Computed values

Formula & Symmetry & System & Functional & Result \\
\hline
LiSc2TaO6 & R3 & - & HSE06 & calculated band gap Eg 6.0 eV \\
orthorhombic K2Li2HfTe4 & C222 & - & rev-vdW-DF2 & volume 34 Å³ per atom \\
Hf2InC MAX phase & P63/mmc & at 12 GPa & PET-MAD-S 1.6 (machine-learned potential) & volume 16 Å³ per atom \\
CdSnS2 & P4/mmm & - & HSEsol & calculated band gap Eg 0.0 eV \\